Computed values

crystal & system & theory & remark & ΔE vs. N(ads) [eV] \\
\hline
subsurface N interstitial at the Sc-terminated ScSi(010) surface & axes c < a < b, the most weakly bound atom of an adsorbed layer of 10.3 N atoms/nm² (6 per cell), with the others left on the surface, most stable site 2.15 to 4.3 Å deep & BEEF-vdW on rescaled rev-vdW-DF2 geometries & the same calculation in rev-vdW-DF2 missed its lab check on pure metals; a host atom moved far off its site & 0.41 \\